First-principles data

| Formula | Case | Functional | Remark | Polar displacement at the film centre normalised to bulk, projected on the bulk polarisation direction [%] | mid-film cation–anion polar displacement (in-plane magnitude) [Å] | Polar displacement of cations relative to anions at the film center, toward the positive surface [Å] |
|---|---|---|---|---|---|---|
| a free-standing (011) film of 8 cation layers cut from polar orthorhombic (Pca21) ZrO2 | polar axis c, with 1 HCl taken up on each face per 38 Å² cell | r²SCAN+rVV10 | not checked against measurements; it may have no barrier to the lower form; only metastable | 62 | 0.189 | 0.067 |
| free-standing (011) slab of polar orthorhombic (Pca21) Hf0.5Zr0.5O2 with 8 cation layers | polar axis c, Hf and Zr in alternate planes, 1×2 cell, with 1 × (F⁻ added on the positive face and O replaced by F on the negative face) per 75 Å² cell | r²SCAN+rVV10 | not checked against measurements | 58 | 0.107 | 0.134 |
| a free-standing (111) film of 5 cation layers cut from polar orthorhombic (Pca21) HfO2 | polar axis c, at -1.5% biaxial strain, with 1 × (OH⁻ added on the positive face and H⁺ added on the negative face) per 44 Å² cell | r²SCAN+rVV10 | not checked against measurements | 101 | 0.236 | 0.187 |